Task: estimate the r2SCAN+rVV10 result for a gain peak (mostly the symmetric Ge-H stretch of GeH3 bonded to Ge) in the infrared difference spectrum (after less before, reacting groups only, field normal to the surface, 20 cm-1 line width) of the step GeH4(g) → GeH3* + H* (at the two atoms of one dimer (bare Ge and bare Ge)) on (2×1) Si(001) with H termination everywhere else (2.4 nm² cell) (remark: not checked against measurements; this method's intensities are noisy on Si and Ge, and weak ones by twofold or more; the product may have lower forms).
Answer: infrared intensity gained (per cell, as that of one line of the same height) 29 km/mol

Q: What does PBEsol give for rutile-type TiO2 with 1 substitutional Be on the Ti sublattice and 1 vacancy on the O sublattice per 16-formula-unit cell (lowest arrangement found, stress-free, space group P1, the ideal rutile cell's axes a ≤ b) (remark: not checked against measurements; the rutile cell is partly reconstructed; the rutile cell can't hold a distortion that may lower it; undoped rutile TiO2 comes out much too soft; includes local shifts around the defects)?
A: The mean polar displacement of Ti along a is 0.004 Å, the mean polar displacement of Ti along b is 0.010 Å and the mean polar displacement of Ti along c is 0.052 Å.

Task: estimate the RPBE on rev-vdW-DF2 geometries result for single Re atom on unsupported 1H-phase TaS2 monolayer with one Ta atom removed (remark: not checked against measurements; the top is a crossing of two electronic states; a trap on the path costs more to leave; leaving the opening costs more; this method shows no barrier at that structure).
Answer: barrier to pass through the sheet from where it lands -0.09 eV

Q: What does r2SCAN+rVV10 give for a 2-atom Rh cluster on W(110) (lowest flat-lying form)?
A: The shortest Rh-Rh distance within the cluster is 2.86 Å, the shortest distance to a surface W atom is 2.42 Å, the net Bader charge on the cluster is -1.27 e, the net Hirshfeld spin moment on the cluster is 0.0 μB and the adhesion energy against the free cluster frozen in this shape (positive if bound) is 11.07 eV.

Q: What does CCSD(T)//ωB97X-D3(BJ) give for the gas-phase dissociative ionization e⁻ + GeMeEt → GeMe + C2H5⁺ + 2 e⁻ (remark: not checked against measurements)?
A: The thermochemical threshold energy at 0 K is 10.69 eV.

Task: estimate the r²SCAN result for polar orthorhombic (Pca21) Hf0.5Zr0.5O2 with Gd on 12.5% of the cation sites and Ta on 12.5% of the cation sites (stress-free, one quasi-random Hf12Zr12Gd4Ta4O64 cell) (remark: not checked against measurements).
Answer: mean optical permittivity 4.90

Task: estimate the r2SCAN+rVV10 + transition-state theory with a kT/h prefactor result for V_O near the a-HfO2/a-In3GaZn2O8 interface (0.5 Å into the amorphous In3GaZn2O8 from interface 2, total charge 0, reaction: the O vacancy + H2 → 2 H on its cations) (remark: one path at one site in one model; may include a change elsewhere in the stack; a lower spin state wasn't relaxed; not checked against measurements).
Answer: log10 of the zero-point-corrected reverse rate per second (at 125 °C) 0.2 and log10 of the zero-point-corrected reverse rate per second (at 400 °C) 5.6

Task: estimate the r2SCAN+rVV10 result for a 4-atom Cu cluster on bare monoclinic ZrO2(-111) (lowest flat-lying form).
Answer: shortest Cu-Cu distance within the cluster 2.25 Å, shortest distance to a surface O atom 1.86 Å, net Bader charge on the cluster 0.18 e, net Hirshfeld spin moment on the cluster 0.0 μB and adhesion energy against the free cluster frozen in this shape (positive if bound) 4.73 eV

Q: What does optB88-vdW//rev-vdW-DF2 give for the surface reaction HF(ads) → F(ads) + H(ads) on Si-terminated NiSi2(111) (remark: not checked against measurements)?
A: The reaction energy (each species adsorbed separately) is -1.70 eV.

Q: What does HISS give for an O-vacancy defect with NH added, near the a-HfO2/a-In2O3 heterointerface (2.0 Å into the amorphous HfO2 from interface 1) (remark: one site in one model; a lower structure may be missing; not checked against measurements)?
A: The binding energy (positive if bound) relative to a free NH radical (Fermi level at the CBM of amorphous In2O3) is 3.69 eV.

Task: estimate the ωB97M-V//ωB97X-D3(BJ) result for gaseous Si(NCO)2 (name: bis(isocyanato)silicon) (remark: not checked against measurements).
Answer: vertical ionization energy 9.66 eV, adiabatic ionization energy 9.14 eV, vertical electron affinity 0.81 eV, adiabatic electron affinity 1.12 eV and anion vertical detachment energy 1.35 eV

Q: What does B2GP-PLYP-D3(BJ)//ωB97X-D3(BJ) give for gaseous AlH2(vinyl) (name: dihydrido(vinyl)aluminium) (remark: not checked against measurements)?
A: The vertical ionization energy is 10.43 eV, the adiabatic ionization energy is 9.33 eV, the adiabatic electron affinity is 0.23 eV and the anion vertical detachment energy is 0.82 eV.

Q: What does harmonic transition-state theory on RPBE//rev-vdW-DF2 give for the splitting of surface-bound Al(N(CH3)2)Cl into adsorbed Al(N(CH3)2) and one chlorine adatom on a RuAl(100) slab terminated by aluminum?
A: The log10 of the forward rate constant in s⁻¹ (200 °C) is 7.2, the log10 of the forward rate constant in s⁻¹ (300 °C) is 8.1, the log10 of the forward rate constant in s⁻¹ (400 °C) is 8.8 and the log10 of the backward rate constant in s⁻¹ (300 °C, per site at unit coverages) is 8.7.

Q: What does B3LYP-D4/C-PCM give for the second intermediate in In–As bond cleavage of In(OH)2(H2O)-AsH2 (InAs cluster model) by HCl in water (3 further explicit waters, etchant at 1 mol/L, its parts already together, a path on which the metal first binds the new group; at this point: with the bond whole and a new group other than water on the metal)?
A: The In-As distance (bond to the leaving group) is 2.797 Å, the In-Cl distance (new bond) is 2.448 Å and the angle between the new bond and the bond to the leaving group is 96 degrees.

Q: What does r2SCAN+rVV10 give for the reaction OH* + aniline → NHPh* + H2O on a-InGaZnO4 (6.9 OH/nm²) (1.16 nm² cell) (remark: one patch of a glass that a learned potential made; other bonds change too; the slab has a lower form)?
A: The length of the new Ga-N bond in the product is 1.86 Å.

Task: estimate the rev-vdW-DF2//r2SCAN+rVV10 result for the reaction HF(g) → F(surface) + 1/2 H2(g) on initially unpassivated copper (111) surface with fluorine adsorbed to an areal density of 9.1 atoms/nm² (0.66 nm² cell) (remark: r2SCAN+rVV10 missed its lab check).
Answer: mean reaction energy (from zero up to this coverage) -0.01 eV

Task: estimate the r2SCAN+rVV10 result for AlN in the flat-layer P6_3/mmc-type hexagonal structure (planarity imposed), with Ca on 25% and Si on 25% of cation sites (stress-free, one quasi-random Al24Ca12Si12N48 cell).
Answer: volume per cation site 22.39 Å³ and c/a ratio 1.306

Task: estimate the r2SCAN+rVV10//rev-vdW-DF2 result for the bond-breaking step CH4* → CH3* + hydrogen adatom on rhodium (111) with a preadsorbed CHC density of 4.0 nm⁻² (1.01 nm² cell) (remark: the same calculation in rev-vdW-DF2 missed its lab check on clean surfaces' barriers; the surface itself rearranges; the layer rearranges into a lower form than its reference; the slab's lower magnetic state isn't used).
Answer: activation barrier from the adsorbed reactant 0.72 eV, reverse activation barrier from the separately adsorbed products 0.64 eV, energy of the transition state relative to the gas-phase reactant 0.45 eV and energy of the transition state less that on the clean surface, both relative to the gas 0.08 eV

Q: What does LAK on r2SCAN geometries give for Si3Ge (P-4m2) doped with aluminum to 1.9×10²⁰ cm⁻³ (1.56% of the germanium sites) (ordered alloy, periodic array of neutral dopants, at the undoped r2SCAN lattice, no spin-orbit coupling) (remark: not checked against measurements)?
A: The Fermi level below the valence band edge (undoped host with as many holes in rigid bands) is 0.120 eV and the density of states at the Fermi level (undoped host with as many holes in rigid bands) is 2.6e+21 per eV per cm³.

Task: estimate the r²SCAN result for a Zn atom (neighbours O at 1.92, 1.93 and 2.02 Å; H at 1.60 Å; nearest metal Zn at 2.64 Å; 1.6 Å from the defect) at an O vacancy holding two H (charge +2; as one H on metal and a hydroxyl; the missing O was bonded to 2 In and 2 Zn; nearest metals Zn at 1.8 Å, Zn at 2.3 Å, In at 2.5 Å, In at 2.6 Å and Zn at 2.8 Å) in amorphous In-Zn oxide (In:Zn = 1:3) (remark: such values missed their lab check; a learned potential made the glass).
Answer: quadrupole coupling C_Q of ⁶⁷Zn 14.8 MHz and field-gradient asymmetry η 0.69

Q: What does r2SCAN on r2SCAN+rVV10 geometries give for the reaction Si-O + H2O → Si-OH + H-O of one molecule with one Si-O bond in amorphous SiOCN containing 11 atomic percent hydrogen (modeled as Si40O40N18C10H14) (at one 1.66 Å bond picked as typical, with the attacked Si bonded to 2 O, 1 N and 1 C, and the leaving O to 2 Si at an angle of 120° to the bond) (remark: the same calculation in r2SCAN+rVV10 missed its lab check on reaction energies; the glass is a bond-switching model; the attacked bond doesn't fully break)?
A: The reaction energy (from the free gas and the empty glass, negative if favourable) is 1.19 eV.

Task: estimate the PBEsol on rescaled r2SCAN geometries result for F at an interstitial site (F_i) in scandium trialuminide (Al3Sc) in Pm-3m, No. 221 (under 1 bar each of HF and H2, if no compound forms) (remark: not checked against measurements).
Answer: log10 of the solubility in F atoms per host atom (100 °C) -15.6, log10 of the solubility in F atoms per host atom (400 °C) -10.4 and log10 of the solubility in F atoms per host atom (800 °C) -7.8

Task: estimate the r2SCAN+rVV10 result for one Cl2 molecule in porous organosilicate glass (SiCOH) with two methyl groups to three Si (modelled as Si27C18O45H54) (at one cell's bottleneck, centred 2.9 Å from the nearest atom of the undisturbed glass, closest contact Cl to H 3.04 Å, at the transition state) (remark: the glass is a bond-switching model; for the intact gas, which may also react with the glass; what the saddle joins is unconfirmed; one of the path's saddles is unconfirmed, so the barrier may be too low; the top is approximate, as no saddle converged).
Answer: harmonic wavenumber of the guest with the glass held still (highest mode) 550 cm-1, harmonic wavenumber of the guest with the glass held still (2nd highest mode) 70 cm-1, harmonic wavenumber of the guest with the glass held still (3rd highest mode) 50 cm-1 and harmonic wavenumber of the guest with the glass held still (4th highest mode) 30 cm-1

Q: What does PBE0-D3(BJ)//ωB97X-D3(BJ) give for the gas-phase dissociation WCl5(OiPr) → WCl4(OiPr) + Cl (remark: not checked against measurements)?
A: The bond dissociation energy at 0 K is 2.36 eV.

Task: estimate the a collision-limit estimate on PBE0-D3(BJ) result for the gas-phase reaction [Ga(OtBu)]2 → 2 Ga(OtBu) (remark: not checked against measurements).
Answer: log10 of an upper bound on the high-pressure rate constant in s⁻¹ (200 °C) 7.8, log10 of an upper bound on the high-pressure rate constant in s⁻¹ (300 °C) 9.9 and log10 of an upper bound on the high-pressure rate constant in s⁻¹ (400 °C) 11.3

Task: estimate the DD-PBE0 on HSE06 geometries result for a Sc atom occupying a Hf lattice site (Sc_Hf) in monoclinic hafnium oxide in P2_1/c, No. 14 (charge 0, spin 1/2, about C1 symmetry, nucleus: Sc with 7 O at 2.05 to 2.33 Å, part of the defect, 2.19 Å from the atom with the most spin) (remark: not checked against measurements; a lower, rearranged state exists).
Answer: quadrupole coupling eQVzz/h of ⁴⁵Sc -12.3 MHz

Task: estimate the RPBE ΔSCF on r2SCAN+rVV10 geometries result for a C atom (bonded to 3 H and C) of intact adsorbed EtI on clean Mo(110) (coverage 0.89 per nm²) (remark: its lab check passed, but had no case like this; at best metastable, as a reacted form is lower).
Answer: core-level C 1s binding energy (from the Fermi level, calibrated to one measured line) 284.67 eV

Task: estimate the r²SCAN result for an O atom (bonded to 1 In, 1 Ga and 2 Zn; 3.26 Å from the defect) at an O vacancy (charge +2; the missing O was bonded to 3 In and 1 Zn; nearest metals In at 2.4 Å, Zn at 2.5 Å, In at 2.6 Å, In at 2.6 Å and In at 3.4 Å) in amorphous In-Ga-Zn oxide (In:Ga:Zn = 2:1:1) (remark: not checked against measurements; a learned potential made the glass; without the cell's charged background, about 0.2 eV higher per unit of positive charge; with the core hole its sign may differ).
Answer: initial-state O 1s binding-energy shift (relative to its element's mean in the defect-free film) 0.45 eV and initial-state O 1s binding-energy shift (relative to the same atom without the defect) 0.10 eV

Q: What does ωB97X-D3(BJ) give for gaseous As(CF3)⁺ (doublet, rearranged, cation of: (trifluoromethyl)arsenic)?
A: The Hirshfeld charge on the As atom is 0.68 e and the Hirshfeld spin population on the As atom is 0.61.

Task: estimate the transition-state theory on ωB97M-V//r2SCAN+rVV10 with a CCSD(T) cluster correction result for the reaction O-SiMe3* + H2O → O-H* + SiMe3(OH) (inhibitor's displacement; following O-H* + SiMe3(NMe2) → O-SiMe3* + HNMe2; the grafted Si is bonded to one O of the surface) on silanol-terminated SiO2(101) in the α-cristobalite structure, αOH = 4.9 OH/nm² (single silanols only) (1.63 nm² cell) (remark: not checked against measurements).
Answer: log10 of the rate of crossing the barrier in s⁻¹ (from the gas at 1 Torr, per free site, 100 °C) -15.2, log10 of the rate of crossing the barrier in s⁻¹ (from the gas at 1 Torr, per free site, 200 °C) -11.8, log10 of the rate of crossing the barrier in s⁻¹ (from the gas at 1 Torr, per free site, 300 °C) -9.5, log10 of the rate of crossing the barrier in s⁻¹ (from the gas at 1 Torr, per free site, 400 °C) -7.9, log10 of the rate constant of crossing the barrier in s⁻¹ (from the adsorbed state, 100 °C) -11.8 and log10 of the rate constant of crossing the barrier in s⁻¹ (from the adsorbed state, 200 °C) -6.8

Q: What does r2SCAN+rVV10//rev-vdW-DF2 give for SiCl3CH3(a) → SiCl2CH3(a) + Cl(a) on the Si-terminated (112) face of the tetragonal polymorph of MoSi2 (remark: not checked against measurements)?
A: The reaction energy (each species adsorbed separately) is -1.36 eV.

Q: What does r2SCAN+rVV10 give for perovskite (SrTiO3)_8 containing 1 Sr-site La and 1 Ti-site Ga (one quasi-random cell, stress-free, space group P1, pseudocubic axes a ≤ b ≤ c) (remark: not checked against measurements; functionals disagree on how polar it is; the cell is polar, so this may be a frozen ferroelectric's response; its symmetry isn't settled; omits the quantum motion that keeps real SrTiO3 non-polar; includes local shifts around the defects)?
A: The ionic polarization from formal charges is 3.3 μC/cm².